Simulation summary

At the HSE level, V vacancy in BiZn2VO6 [P-1] shows a (1+/2+) double donor level above the valence band of 0.49 eV, a (1+/2+) double donor level below the conduction band of 3.56 eV, a (0/1+) donor level above the valence band of 1.99 eV, a (0/1+) donor level below the conduction band of 2.05 eV, a (1−/0) acceptor level above the valence band of 2.00 eV and a (1−/0) acceptor level below the conduction band of 2.04 eV.